{"compound": "delafossite AgInO2", "space_group": "R-3m", "system": "+1.6% biaxial strain in the (11-20) plane", "method": "M08-SO", "calculated band-gap energy [eV]": 4.33, "expt.": "unstrained AgInO2 (α, delafossite, R-3m): band gap 1.92 eV"}
{"compound": "Co-Ni-Cu-Al compound CoNiCuAl3", "space_group": "P3m1", "system": "+0.8% (11-20) biaxial strain", "method": "MS-PBEl", "calculated band-gap energy [eV]": 0.00}